When an ordered substitutional alloy with Ga occupying 1/16 of the Cu sites in Cu (#225) (Cu₁₅Ga (neutral, Im-3m), loaded in tension along [110] with the transverse and shear stresses relaxed) is calculated with RPBE (remark: not checked against measurements; earlier instabilities weren't tested), the ideal tensile strength (first maximum of the true stress) is 4.20 GPa, the engineering tensile strain at peak stress is 7.5 % and the change in ideal tensile strength relative to the pure host is -5.1 %.

We ran RPBE on perfect body-centred cubic Mo (T = 0 K, uniaxial strain along the (431) normal, lateral lattice fixed and shear held at zero, smallest cell, slip excluded) (remark: not checked against measurements) and found that its ideal tensile strength (maximum normal stress) is 40.0 GPa.

We ran DFT (PBEsol) on CuAl2 (I4/mcm) (C16 structure, in tension along [001], other stresses relaxed) (remark: the same calculation in r2SCAN missed its lab check; the structure may change to another form before the highest stress; the functionals may not fail in the same way) and found that its ideal tensile strength (first maximum of the true stress) is 8.38 GPa.

When cubic MgAl₂O₄ (#227) (spinel lattice, stretched along [100], with transverse and shear stresses relaxed) is calculated with HSE06 on r2SCAN geometries (remark: the same calculation in r2SCAN missed its lab check; in r2SCAN an instability sets in before the peak), the ideal tensile strength (ITS) estimate at the critical strain from r2SCAN is 25.1 GPa.

When GaSb (F-43m) (in tension along [210], other stresses relaxed) is calculated with r2SCAN meta-GGA (remark: this method missed its lab check), the ideal tensile strength (first maximum of the true stress) is 10.0 GPa and the σ_ideal/E is 0.129.

We ran DFT (PBEsol) on an ordered substitutional alloy with Al occupying 1/8 of the Ga sites in GaN (#186) (wurtzite, charge-neutral Ga₇AlN₈ supercell, space group P3m1, uniaxial tension along [0001], other stress components relaxed) (remark: not checked against measurements; earlier instabilities weren't tested) and found that its ideal tensile strength (first maximum of the true stress) is 34.5 GPa, its engineering tensile strain at peak stress is 14 % and its change in ideal tensile strength relative to the pure host is 2.8 %.

We ran DFT (PBEsol) on cubic ZrN (#225) (relaxed [111] tensile loading at a fixed hydrostatic pressure of −2 GPa, stress and strain measured from equilibrium at that pressure) (remark: not checked against measurements; in r2SCAN an instability sets in before the peak) and found that its ideal tensile strength (first maximum of the true stress) is 90.5 GPa and its engineering tensile strain at peak stress is 42.5 %.

We ran r2SCAN meta-GGA on orthorhombic HfO₂ (#29) (polar orthorhombic, axes b < c < a, uniaxial tension along [100], other stresses relaxed) (remark: this method missed its lab check; the functionals may not fail in the same way) and found that its ideal tensile strength (first maximum of the true stress) is 11.0 GPa and its σ_ideal/E is 0.032.

When orthorhombic NiAl₃ (#62) (Fe3C-type structure (c < a < b), uniaxial tension along [010]) is calculated with r2SCAN meta-GGA (remark: this method missed its lab check; in r2SCAN an instability sets in before the peak), the ideal tensile strength (first maximum of the true stress) is 14.1 GPa and the σ_ideal/E is 0.084.

When an ordered alloy with Ni on 1 of 16 W sites in W (Im-3m) (neutral W15Ni cell of symmetry Pm-3m, in tension along [100], other stresses relaxed) is calculated with DFT (PBEsol) (remark: not checked against measurements; earlier instabilities weren't tested), the ideal tensile strength (first maximum of the true stress) is 23.6 GPa, the engineering tensile strain at peak stress is 12.5 % and the change in ideal tensile strength relative to the pure host is -20.8 %.

When hexagonal Ru (#194) (tensile loading in the [2-1-13] direction, uniaxial stress state) is calculated with RPBE (remark: the same calculation in r2SCAN missed its lab check; in r2SCAN an instability sets in before the peak), the ideal tensile strength (first maximum of the true stress) is 28.5 GPa.

When cubic RhSi (#198) (B20 structure, uniaxial tension along [111]) is calculated with r2SCAN meta-GGA (remark: this method missed its lab check), the ideal tensile strength (first maximum of the true stress) is 19.6 GPa and the σ_ideal/E is 0.072.